α-cristobalite SiO₂(101) slab with 4.9 single Si–OH groups per square nanometer of surface, reaction O-Si(SiCl3)Cl2* + N2H4 → O-Si(SiCl3)Cl(NHNH2)* + HCl (co-reactant's ligand exchange; following O-H* + Si2Cl6 → O-Si(SiCl3)Cl2* + HCl; the grafted Si is bonded to one O of the surface; SiCl3 = trichlorosilyl), 1.63 nm² surface cell by RPBE//r2SCAN+rVV10 (remark: r2SCAN+rVV10 missed its lab check on barriers; the saddle covers only part of the step) → E(TS) − E(adsorbed reactants) 0.73 eV, TS energy relative to isolated reactants 0.43 eV, overall E_a (max. rise from any state to a later state, incl. desorption) 0.73 eV